Computed values

* PO (space group Cmce, No. 64): HSE06 hybrid DFT calculated smallest direct band-gap energy Eg,dir 1.90 eV